At the r²SCAN level, wurtzite GaN with Dy on 25% of the cation sites (stress-free, one quasi-random Ga36Dy12N48 cell, single domain) (remark: not checked against measurements) shows a piezoelectric constant e33 of 1.44 C/m², a piezoelectric constant e31 of -0.57 C/m², a piezoelectric constant e15 of -0.31 C/m² and a piezoelectric constant e31,f of a clamped film of -1.22 C/m².
According to PBEsol, wz-GaN with a cation-site Lu concentration of 8.33% ((0001) film, +2% biaxial strain, one Ga44Lu4N48 SQS, single-domain) (remark: not checked against measurements) has a piezoelectric constant e33 of 1.35 C/m², a piezoelectric constant e31 of -0.31 C/m², a piezoelectric constant e15 of -0.18 C/m² and a piezoelectric constant e31,f of a clamped film of -0.76 C/m².
According to LDA, polar orthorhombic (Pca21) Hf0.5Zr0.5O2 with La on 6.25% of the cation sites and compensating vacancies on 1.56% of the O sites ((001) film at -1% biaxial strain, one quasi-random Hf15Zr15La2O63 cell, single domain, axis 1 the long one and 3 along the polarization as counted from fluorite) (remark: not checked against measurements) has a piezoelectric constant e33 of -1.45 C/m², a piezoelectric constant e31 of -0.87 C/m², a piezoelectric constant e32 of -1.60 C/m², a piezoelectric constant e15 of -0.08 C/m² and a piezoelectric constant e24 of 0.77 C/m².
At the r²SCAN level, wz-GaN with a cation-site Y concentration of 50% (0 GPa, Ga24Y24N48 quasirandom supercell, single configuration, one polar domain) (remark: not checked against measurements) shows a piezoelectric constant e33 of 2.48 C/m², a piezoelectric constant e31 of -0.69 C/m², a piezoelectric constant e15 of -0.12 C/m² and a piezoelectric constant e31,f of a clamped film of -2.42 C/m².
At the PBEsol level, Ti-substituted Pca2₁ Hf0.5Zr0.5O2, 6.25% of cation sites ((001)-oriented film, ε = -2% (biaxial), one Hf15Zr15Ti2O64 special quasirandom structure, monodomain, x1 along the long cell axis, x3 along P referenced to fluorite) (remark: not checked against measurements) shows a piezoelectric constant e33 of -0.78 C/m², a piezoelectric constant e31 of -1.06 C/m², a piezoelectric constant e32 of -1.76 C/m², a piezoelectric constant e15 of -0.10 C/m² and a piezoelectric constant e24 of 0.93 C/m².
At the r²SCAN level, cation-codoped polar orthorhombic Hf0.5Zr0.5O2 containing In (12.5% of cation sites) and Nb (12.5% of cation sites) (stress-free, one Hf12Zr12In4Nb4O64 SQS, monodomain, 1 = long axis, 3 = polarization direction with fluorite as the nonpolar reference) (remark: not checked against measurements) shows a piezoelectric constant e33 of -1.73 C/m², a piezoelectric constant e31 of -3.11 C/m², a piezoelectric constant e32 of -1.99 C/m², a piezoelectric constant e15 of -0.49 C/m² and a piezoelectric constant e24 of 0.66 C/m².
At the HSE06 level, wurtzite AlN with Ca on 8.33% of the cation sites and Ta on 4.17% of the cation sites (stress-free, one quasi-random Al42Ca4Ta2N48 cell, single domain) (remark: not checked against measurements) shows a piezoelectric constant e33 of 1.69 C/m², a piezoelectric constant e31 of -0.58 C/m², a piezoelectric constant e15 of -0.33 C/m² and a piezoelectric constant e31,f of a clamped film of -1.25 C/m².
At the r²SCAN+rVV10 level, wz-Al0.83Sc0.17N with a cation-site Ga concentration of 16.7% (0 GPa, Al32Sc8Ga8N48 quasirandom supercell, single configuration, one polar domain) (remark: not checked against measurements) shows a piezoelectric constant e33 of 1.77 C/m², a piezoelectric constant e31 of -0.65 C/m², a piezoelectric constant e15 of -0.30 C/m² and a piezoelectric constant e31,f of a clamped film of -1.38 C/m².
At the PBEsol level, polar orthorhombic (Pca21) ZrO2 with Sr on 3.12% of the cation sites and compensating vacancies on 1.56% of the O sites ((001)-oriented film, ε = +3% (biaxial), one Zr31SrO63 special quasirandom structure, monodomain, x1 along the long cell axis, x3 along P referenced to fluorite) (remark: not checked against measurements) shows a piezoelectric constant e33 of -2.48 C/m², a piezoelectric constant e31 of -3.89 C/m², a piezoelectric constant e32 of -2.69 C/m², a piezoelectric constant e15 of -0.77 C/m² and a piezoelectric constant e24 of 0.39 C/m².
At the r²SCAN+rVV10 level, wz-ZnO with a cation-site Mg concentration of 66.7% ((0001) film, +1% biaxial strain, one Mg32Zn16O48 SQS, single-domain) (remark: not checked against measurements) shows a piezoelectric constant e33 of 1.93 C/m², a piezoelectric constant e31 of -0.67 C/m², a piezoelectric constant e15 of -0.39 C/m² and a piezoelectric constant e31,f of a clamped film of -2.17 C/m².
At the r²SCAN level, wurtzite AlN with Be on 16.7% of the cation sites and Zr on 16.7% of the cation sites (stress-free, one quasi-random Al32Be8Zr8N48 cell, single domain) (remark: not checked against measurements) shows a piezoelectric constant e33 of 2.34 C/m², a piezoelectric constant e31 of -0.47 C/m², a piezoelectric constant e15 of -0.11 C/m² and a piezoelectric constant e31,f of a clamped film of -1.56 C/m².
According to r²SCAN+rVV10, polar orthorhombic (Pca21) HfO2 with Sr on 6.25% of the cation sites and compensating vacancies on 3.12% of the O sites ((111)-oriented film, ε = 0% (biaxial), one Hf30Sr2O62 special quasirandom structure, monodomain, x1 along the long cell axis, x3 along P referenced to fluorite) (remark: not checked against measurements) has a piezoelectric constant e33 of -1.39 C/m², a piezoelectric constant e31 of -1.33 C/m², a piezoelectric constant e32 of -1.65 C/m², a piezoelectric constant e15 of -0.28 C/m² and a piezoelectric constant e24 of 0.47 C/m².
According to LDA, polar orthorhombic (Pca21) ZrO2 with Se on 6.25% of the anion sites (0 GPa, relaxed Zr32O60Se4 supercell, single domain, 1-axis on the long axis, 3-axis on the polarization vector as defined from cubic fluorite) (remark: not checked against measurements) has a piezoelectric constant e33 of -2.15 C/m², a piezoelectric constant e31 of -0.96 C/m², a piezoelectric constant e32 of -1.06 C/m², a piezoelectric constant e15 of -0.11 C/m² and a piezoelectric constant e24 of 0.28 C/m².
According to r²SCAN, cation-codoped polar orthorhombic Hf0.5Zr0.5O2 containing Ga (6.25% of cation sites) and Ta (6.25% of cation sites) (stress-free, one Hf14Zr14Ga2Ta2O64 SQS, monodomain, 1 = long axis, 3 = polarization direction with fluorite as the nonpolar reference) (remark: not checked against measurements) has a piezoelectric constant e33 of -1.61 C/m², a piezoelectric constant e31 of -2.70 C/m², a piezoelectric constant e32 of -1.86 C/m², a piezoelectric constant e15 of -0.45 C/m² and a piezoelectric constant e24 of 0.78 C/m².
At the HSE06 level, wz-ZnS with a cation-site Ca concentration of 16.7% (0 GPa, Zn40Ca8S48 quasirandom supercell, single configuration, one polar domain) (remark: not checked against measurements; functionals disagree widely) shows a piezoelectric constant e33 of 0.61 C/m².
At the r²SCAN+rVV10 level, wurtzite GaN with Dy on 8.33% of the cation sites (stress-free, one quasi-random Ga44Dy4N48 cell, single domain) (remark: not checked against measurements) shows a piezoelectric constant e33 of 1.07 C/m², a piezoelectric constant e31 of -0.50 C/m², a piezoelectric constant e15 of -0.31 C/m² and a piezoelectric constant e31,f of a clamped film of -0.85 C/m².
At the LDA level, wurtzite AlN with Mg on 8.33% of the cation sites and Hf on 8.33% of the cation sites ((0001) film at -1% biaxial strain, one quasi-random Al40Mg4Hf4N48 cell, single domain) (remark: not checked against measurements) shows a piezoelectric constant e33 of 1.83 C/m², a piezoelectric constant e31 of -0.77 C/m², a piezoelectric constant e15 of -0.42 C/m² and a piezoelectric constant e31,f of a clamped film of -1.48 C/m².
At the PBEsol level, wurtzite AlN with B on 12.5% of the cation sites and Y on 12.5% of the cation sites (stress-free, one quasi-random Al36B6Y6N48 cell, single domain) (remark: not checked against measurements) shows a piezoelectric constant e33 of 1.40 C/m², a piezoelectric constant e31 of -0.68 C/m², a piezoelectric constant e15 of -0.46 C/m² and a piezoelectric constant e31,f of a clamped film of -1.42 C/m².
According to r²SCAN+rVV10, La-doped wurtzite Zn0.67Mg0.33O with La on 12.5% of cation sites and charge-compensating vacancies on 6.25% of cation sites (0 GPa, Zn23Mg16La6O48 quasirandom supercell, single configuration, one polar domain) (remark: not checked against measurements) has a piezoelectric constant e33 of 1.46 C/m², a piezoelectric constant e31 of -0.11 C/m², a piezoelectric constant e15 of -0.34 C/m² and a piezoelectric constant e31,f of a clamped film of -0.85 C/m².
According to PBEsol, the wurtzite polymorph of BeO (stress-free, single domain) (remark: not checked against measurements) has a piezoelectric constant e33 of 0.37 C/m², a piezoelectric constant e31 of -0.22 C/m², a piezoelectric constant e15 of -0.08 C/m² and a piezoelectric constant e31,f of a clamped film of -0.29 C/m².
At the LDA level, polar orthorhombic Hf0.5Zr0.5O2 doped with 6.25% Y (cation-site basis) with both compensating (1.56%) and uncompensated (3.12%) vacancies on the O sites (stress-free, one Hf15Zr15Y2O61 SQS, monodomain, 1 = long axis, 3 = polarization direction with fluorite as the nonpolar reference) (remark: not checked against measurements) shows a piezoelectric constant e33 of -1.88 C/m², a piezoelectric constant e31 of -0.74 C/m², a piezoelectric constant e32 of -1.43 C/m², a piezoelectric constant e15 of -0.09 C/m² and a piezoelectric constant e24 of 0.69 C/m².
According to LDA, polar orthorhombic (Pca21) Hf0.5Zr0.5O2 with Si on 6.25% of the cation sites ((001) film at -2% biaxial strain, one quasi-random Hf15Zr15Si2O64 cell, single domain, axis 1 the long one and 3 along the polarization as counted from fluorite) (remark: not checked against measurements) has a piezoelectric constant e33 of -1.49 C/m², a piezoelectric constant e31 of -1.62 C/m², a piezoelectric constant e32 of -2.19 C/m², a piezoelectric constant e15 of -0.21 C/m² and a piezoelectric constant e24 of 1.02 C/m².
According to PBEsol, orthorhombic Pca2_1 ZrO2 with Y and Sc on 6.25% and 6.25% of the cation sites and compensating V_O on 3.12% of the O sites (stress-free, one Zr28Y2Sc2O62 SQS, monodomain, 1 = long axis, 3 = polarization direction with fluorite as the nonpolar reference) (remark: not checked against measurements; a more distorted form of the stress-free polar phase is lower) has a piezoelectric constant e33 of -0.97 C/m², a piezoelectric constant e31 of -0.27 C/m², a piezoelectric constant e32 of -1.45 C/m², a piezoelectric constant e15 of 0.02 C/m² and a piezoelectric constant e24 of 0.79 C/m².
According to r²SCAN, wurtzite ZnO with Mg on 8.33% of the cation sites (stress-free, one quasi-random Zn44Mg4O48 cell, single domain) (remark: not checked against measurements) has a piezoelectric constant e33 of 1.29 C/m², a piezoelectric constant e31 of -0.64 C/m², a piezoelectric constant e15 of -0.49 C/m² and a piezoelectric constant e31,f of a clamped film of -1.30 C/m².
At the r²SCAN level, polar orthorhombic (Pca21) HfO2 with In on 6.25% of the cation sites and compensating vacancies on 1.56% of the O sites ((111) film at 0% biaxial strain, one quasi-random Hf30In2O63 cell, single domain, axis 1 the long one and 3 along the polarization as counted from fluorite) (remark: not checked against measurements) shows a piezoelectric constant e33 of -1.13 C/m², a piezoelectric constant e31 of -1.68 C/m², a piezoelectric constant e32 of -1.25 C/m², a piezoelectric constant e15 of -0.21 C/m² and a piezoelectric constant e24 of 0.58 C/m².
At the r²SCAN level, cation-codoped polar orthorhombic HfO2 containing Al (6.25% of cation sites) and Nb (6.25% of cation sites) ((001)-oriented film, ε = 0% (biaxial), one Hf28Al2Nb2O64 special quasirandom structure, monodomain, x1 along the long cell axis, x3 along P referenced to fluorite) (remark: not checked against measurements) shows a piezoelectric constant e33 of -1.51 C/m², a piezoelectric constant e31 of -2.87 C/m², a piezoelectric constant e32 of -1.79 C/m², a piezoelectric constant e15 of -0.53 C/m² and a piezoelectric constant e24 of 0.65 C/m².
At the r²SCAN level, wurtzite GaN with Ca on 4.17% of the cation sites and Nb on 2.08% of the cation sites (stress-free, one quasi-random Ga45Ca2NbN48 cell, single domain) (remark: not checked against measurements) shows a piezoelectric constant e33 of 0.80 C/m², a piezoelectric constant e31 of -0.40 C/m², a piezoelectric constant e15 of -0.28 C/m² and a piezoelectric constant e31,f of a clamped film of -0.63 C/m².
According to PBEsol, polar orthorhombic (Pca21) ZrO2 with Sn on 6.25% of the cation sites and uncompensated vacancies on 3.12% of the O sites (stress-free, one quasi-random Zr30Sn2O62 cell, single domain, axis 1 the long one and 3 along the polarization as counted from fluorite) (remark: not checked against measurements) has a piezoelectric constant e33 of -1.29 C/m², a piezoelectric constant e31 of -1.64 C/m², a piezoelectric constant e32 of -1.96 C/m², a piezoelectric constant e15 of -0.32 C/m² and a piezoelectric constant e24 of 0.73 C/m².
According to r²SCAN, wz-GaN with a cation-site B concentration of 16.7% ((0001) film, -3% biaxial strain, one Ga40B8N48 SQS, single-domain) (remark: not checked against measurements) has a piezoelectric constant e33 of -0.31 C/m², a piezoelectric constant e31 of -0.68 C/m², a piezoelectric constant e15 of -0.41 C/m² and a piezoelectric constant e31,f of a clamped film of -0.60 C/m².
At the r²SCAN+rVV10 level, polar orthorhombic (Pca21) HfO2 with Nd on 12.5% of the cation sites and compensating vacancies on 3.12% of the O sites (stress-free, one quasi-random Hf28Nd4O62 cell, single domain, axis 1 the long one and 3 along the polarization as counted from fluorite) (remark: not checked against measurements; the polar phase is strongly distorted) shows a piezoelectric constant e33 of -0.39 C/m², a piezoelectric constant e31 of -0.18 C/m², a piezoelectric constant e32 of -0.54 C/m², a piezoelectric constant e15 of 0.24 C/m² and a piezoelectric constant e24 of 0.65 C/m².
At the PBEsol level, polar orthorhombic (Pca21) ZrO2 with S on 6.25% of the anion sites (0 GPa, relaxed Zr32O60S4 supercell, single domain, 1-axis on the long axis, 3-axis on the polarization vector as defined from cubic fluorite) (remark: not checked against measurements) shows a piezoelectric constant e33 of -1.69 C/m², a piezoelectric constant e31 of -1.11 C/m², a piezoelectric constant e32 of -2.21 C/m², a piezoelectric constant e15 of -0.31 C/m² and a piezoelectric constant e24 of 0.55 C/m².
At the r²SCAN+rVV10 level, wurtzite AlN with In on 33.3% of the cation sites (stress-free, one quasi-random Al32In16N48 cell, single domain) (remark: not checked against measurements) shows a piezoelectric constant e33 of 1.31 C/m², a piezoelectric constant e31 of -0.60 C/m², a piezoelectric constant e15 of -0.39 C/m² and a piezoelectric constant e31,f of a clamped film of -1.01 C/m².